Task: estimate the r²SCAN result for MgPb2Se4Sn (C2/m).
Answer: hole effective mass (harmonic mean over directions) 0.208 m₀

Task: estimate the r2SCAN+D3(BJ) result for a two-dimensional (2D) nanosheet of MoS3SeW (Pmn21) (2-layer).
Answer: hole effective mass (harmonic mean over directions) 1.096 m₀

Task: estimate the r²SCAN result for Mo3O16WZr2 (P1) (remark: doubtful).
Answer: hole effective mass (harmonic mean over directions) 2.270 m₀

Q: What does r2SCAN+D3(BJ) give for Sb2SnTe5 (P1) (remark: doubtful)?
A: The hole effective mass (harmonic mean over directions) is 0.507 m₀.

Q: What does GGA-PBEsol give for YScTa2N4O2 (Cm)?
A: The hole effective mass (harmonic mean over directions) is 0.915 m₀ and the enthalpy of mixing ΔH_mix from the Ima2 end members YTaN2O and ScTaN2O is 3.932 meV per atom.

Task: estimate the mBJ result for CdMg2O8Zn5 (Pm).
Answer: hole effective mass (harmonic mean over directions) 1.225 m₀

Q: What does r²SCAN give for Ca3InN3 (Cmcm)?
A: The hole effective mass (harmonic mean over directions) is 0.419 m₀.

Q: What does SOGGA give for CaMgO8W2 (I-4) (remark: doubtful)?
A: The hole effective mass (harmonic mean over directions) is 1.901 m₀.

Q: What does r²SCAN give for Ge5Si (C2/m)?
A: The hole effective mass (harmonic mean over directions) is 0.089 m₀.

Task: estimate the SOGGA result for GaNaSe2 (I-42d).
Answer: hole effective mass (harmonic mean over directions) 0.433 m₀, C11 66.84 GPa, C12 26.08 GPa, C13 25.76 GPa, C33 23.61 GPa and C44 15.84 GPa

Task: estimate the r2SCAN+D3(BJ) result for a two-dimensional (2D) nanosheet of copper sulfate (P21/m) (2-layer) (remark: not the ground state; doubtful).
Answer: hole effective mass (harmonic mean over directions) 3.291 m₀

Q: What does GGA-PBEsol give for SrBi2HfO6 (R3) (remark: doubtful)?
A: The hole effective mass (harmonic mean over directions) is 2.526 m₀.

Task: estimate the BEEF-vdW result for a two-dimensional (2D) nanosheet of Br6CdMn2 (P-31m) (1 layer thick) (remark: doubtful).
Answer: hole effective mass (harmonic mean over directions) 1.064 m₀

Task: estimate the GGA-PBEsol result for Cd3Se3TeZn (Cm).
Answer: hole effective mass (harmonic mean over directions) 0.159 m₀, VRH shear modulus G 16.45 GPa, Hill Young's modulus E_H 44.51 GPa, VRH Poisson's ratio 0.353 and polycrystalline longitudinal elastic wave velocity v_l 3.568 km s⁻¹

Q: What does GGA-PBEsol give for BeMg3S4 (I-42m)?
A: The hole effective mass (harmonic mean over directions) is 0.627 m₀.

Q: What does r²SCAN give for Ga2Ge2O7 (P21/c) (remark: doubtful)?
A: The hole effective mass (harmonic mean over directions) is 2.162 m₀.